Computed values

Task: estimate the r²SCAN result for triclinic ZnCuMo2O8 (space group P-1) (remark: doubtful: it includes the strain energy of another functional's geometry).
Answer: energy of mixing from CuMoO4 and ZnMoO4 in the C2/c structure 1.812 meV/atom